With PET-OMAD-S (machine-learned potential), we obtain for CNNbTa [Cm] a lowest ω_opt(Γ) (< 0 if imaginary) of 187.9 cm^-1.
With PET-MAD-S 1.6+D3(BJ) (machine-learned potential), we obtain for wurtzite InN (biaxially strained by -2.25% in the (10-10) plane) a lowest ω_opt(Γ) (< 0 if imaginary) of 85.89 cm^-1.
With PBE, we obtain for wurtzite Si0.5Ge0.5 (biaxially strained by -1.6% in the (0001) plane) a lowest ω_opt(Γ) (< 0 if imaginary) of 70.38 cm^-1.
With PET-OMat-S (machine-learned potential), we obtain for CrNiP2 [P-3m1] a lowest ω_opt(Γ) (< 0 if imaginary) of 183.2 cm^-1.
Calculations on rutile F2Mg [P4_2/mnm] (ε = -4.5% along [100], all other strain components zero) with SevenNet-0 (machine-learned potential) yield a lowest ω_opt(Γ) (< 0 if imaginary) of 79.71 cm^-1.
With PET-OMat-S (machine-learned potential), we obtain for Nb2ReV [P2/m] (uniaxially strained by +2% along [010]) a lowest ω_opt(Γ) (< 0 if imaginary) of 139.8 cm^-1.
With MACE-MPA-0 (machine-learned potential), we obtain for Bi2FeIrO6 [P4mm] a lowest ω_opt(Γ) (< 0 if imaginary) of -99.18 cm^-1.
Calculations on K5NaSe3 [P-62m] with SevenNet-l3i5 (machine-learned potential) yield a lowest ω_opt(Γ) (< 0 if imaginary) of -25.54 cm^-1.
With PBEsol, we obtain for InAl3N4 [P3m1] a lowest ω_opt(Γ) (< 0 if imaginary) of 93.96 cm^-1 and a mean clamped-ion dielectric constant of 5.369.
With MACE-MPA-0 (machine-learned potential), we obtain for Ga4Na [I4/mmm] (ε_biax = -3.6% in the (001) plane, all other strains zero) a lowest ω_opt(Γ) (< 0 if imaginary) of 48.12 cm^-1.
With MACE-MPA-0 (machine-learned potential), we obtain for Al2LiNi [Fm-3m] (pressurized to 4 GPa) a lowest ω_opt(Γ) (< 0 if imaginary) of 223.6 cm^-1.
Calculations on Mg3Sb2 [P-3m1] (biaxially strained by -2% in the (10-10) plane) with PBEsol yield a lowest ω_opt(Γ) (< 0 if imaginary) of 75.99 cm^-1.
With PET-OMAD-S (machine-learned potential), we obtain for MoSi6W2 [C222] (biaxially strained by +1% in the (100) plane) a lowest ω_opt(Γ) (< 0 if imaginary) of 140.4 cm^-1.
Calculations on MoRu2Ti [P4/mmm] with MACE-MPA-0 (machine-learned potential) yield a lowest ω_opt(Γ) (< 0 if imaginary) of 106.6 cm^-1.
Calculations on MgTe4Y2 [P-6m2] (ε_biax = +2% in the (0001) plane, all other strains zero) with PBE yield a lowest ω_opt(Γ) (< 0 if imaginary) of 30.80 cm^-1.
Calculations on CuNi2Sn [F-43m] with MACE-MPA-0 (machine-learned potential) yield a lowest ω_opt(Γ) (< 0 if imaginary) of 126.0 cm^-1.